PBE run on HfGeSi4N8 in I-4 (remark: doubtful: the cell and its end members may not have kept one structure) finished: excess enthalpy over a mechanical mixture of I-42d GeSi₂N₄ and I-42d HfSi₂N₄ = 53.66 meV atom⁻¹